## InScTeSe (space group R3m, #160)
DFT-r2SCAN results
remark: without spin-orbit coupling
calculated Eg: 0.11 eV

## ScAl3N4 (space group Pmn21)
r²SCAN, for one domain at 0 K results
abs(d33): 11.9 pC/N

## Ta2KRb3Cs2O8 (14-50) (space group R3, #146)
DFT-r2SCAN results
surface energy per unit area: 0.24 J/m²

## lutetium zirconium oxide (Lu4Zr3O12) (space group P-1, #2)
DFT-r2SCAN results
ρ: 8.00 g/cc
ΔE vs. competing phases: -18 meV atom⁻¹
cohesive energy: 7.43 eV atom⁻¹

## cesium mercury fluoride (CsHgF4) (space group C2/c, #15)
r²SCAN+rVV10 results
lowest optic-mode frequency ω_opt,min: 40 cm⁻¹

## CaGe (space group Cmcm), spin-orbit: if heavy
anisotropic Eliashberg theory in r²SCAN results
anisotropic Migdal–Eliashberg critical temperature Tc (r²SCAN, SOC-corrected where applicable): 0.0 K

## intermetallic FeGa (110) (space group P4/mmm, #123)
DFT-r2SCAN results
surface energy per unit area: 1.45 J/m²

## RuB (space group P-6m2), spin-orbit: if heavy
r²SCAN with the coupling to phonons results
Sommerfeld coefficient γ (r2SCAN, SOC-corrected where applicable): 1.47 mJ/(mol K²)

## pyrite-type CdS2 (space group Pa-3)
DFT-r2SCAN results
shear elastic modulus: 26.4 GPa
Young modulus: 69.9 GPa

## ScAlO3 (space group C2/m), temperature: 300, grain: 20
Boltzmann equation in PET-MAD, on a structure that the potential relaxed and DFT didn't results
coherence (tunnelling) conductivity normalised to total κL at 300 K (BTE, MLIP force constants): 1.51 %
relative contribution of four-phonon processes to the scattering of heat-carrying modes at 300 K, from the Boltzmann transport equation with a machine-learned potential: 3.3 %
thermal-conductivity-weighted median phonon mean free path at 300 K from the BTE with a machine-learning interatomic potential: 46.7 nm
phonon thermal conductivity along a at 300 K from the BTE with MLIP force constants: 15.06 W m⁻¹ K⁻¹
b-axis lattice thermal conductivity at 300 K (machine-learned interatomic potential, phonon BTE): 34.15 W m⁻¹ K⁻¹
κL along c at 300 K (MLIP-BTE): 21.29 W m⁻¹ K⁻¹

## scheelite YLF, temperature: 300
Boltzmann equation in PET-MAD, on a structure that the potential relaxed and DFT didn't results
mean phonon thermal conductivity κph at 300 K from the Peierls-Boltzmann equation with a learned interatomic potential: 5.69 W m⁻¹ K⁻¹
lattice thermal conductivity along the most conductive direction at 300 K from the Boltzmann transport equation with a machine-learned potential: 6.53 W m⁻¹ K⁻¹
κL along the lowest-κ direction at 300 K (MLIP, BTE): 5.27 W m⁻¹ K⁻¹
ratio of largest to smallest principal lattice thermal conductivity at 300 K from the phonon Boltzmann equation with a machine-learnt potential: 1.24
mean lattice contribution to the thermal conductivity at 300 K with all elements monoisotopic (Boltzmann equation, machine-learnt potential): 5.71 W m⁻¹ K⁻¹
MLIP-predicted mean relative line width of the phonon modes at 300 K from the Peierls-Boltzmann equation: 2.10 %
measured: thermal conductivity 6.3 W/(m K) (tetragonal, single crystal, 300 K, undoped)

## intermetallic BaAl3 (space group P6_3/mmc, #194)
DFT-r2SCAN results
width of the photon-energy interval showing hyperbolic behaviour: 0.10 eV
CIE 1976 a,b chroma: 1
CIE 1976 lightness (L*): 79
a* (+ red, − green): 1
color coordinate b*: 0.0
minimum plasma frequency over polarization directions: 2.24 eV

## magnesium zinc antimonide (Mg2ZnSb2) (space group P3m1, #156)
DFT-HSE06 results
remark: without spin-orbit coupling
calculated Eg: 0.25 eV

## Cd2Se7O16 (space group P1), temperature: 300
DFT-r2SCAN results
κph ∥ c (300 K, BTE, r2SCAN): 0.65 W m⁻¹ K⁻¹

## zinc metasilicate (space group R3c, #161)
DFT-r2SCAN results
E_form: -2.27 eV atom⁻¹
measured: ZnSiO3 (phase not stated): formation enthalpy -1260 kJ/mol (298 K)

## silver scandium vanadium telluride (AgScV2Te4) (space group P2/m, #10)
Boltzmann equation in r²SCAN results
off-diagonal share of κ_lat at 300 K with the r2SCAN meta-GGA: 21 %
mode-averaged phonon linewidth normalized by frequency at 300 K with the r2SCAN meta-GGA: 4.8 %

## calcium yttrium telluride (CaYTe2) (space group P4/mmm, #123)
DFT-r2SCAN results
net magnetization: 0.00 Bohr magnetons per atom

## strontium calcium cobalt nitride (SrCa2Co3N3) (space group Cmmm, #65)
DFT-r2SCAN results
calculated Eg: 0.21 eV

## barium niobium oxide (Ba4Nb3O10) (space group I4/mmm, #139)
DFT-r2SCAN results
E_form: -3.08 eV atom⁻¹

## intermetallic ErNbRu2 (space group Fm-3m, #225)
DFT-r2SCAN results
cell volume per atom: 17.0 Å³/atom

## potassium indium selenide (KInSe) (space group Pmn2_1, #31)
r²SCAN+rVV10 results
net magnetization: 0.00 Bohr magnetons per atom

## bunsenite (nickel oxide)
r²SCAN+U results
compression modulus: 213 GPa
measured: bulk modulus 199 GPa (bunsenite, 298 K, isothermal)

## GeClF (space group Pnma, #62)
DFT-r2SCAN results
ρ: 3.26 g/cc
ΔE vs. competing phases: 6 meV atom⁻¹

## intermetallic Li5Sn2Bi (space group P4/nmm, #129)
DFT-r2SCAN results
ρ: 5.02 g/cc
ΔE vs. competing phases: 42 meV atom⁻¹
cohesive energy: 2.52 eV atom⁻¹
D(EF): 0.26 per eV per atom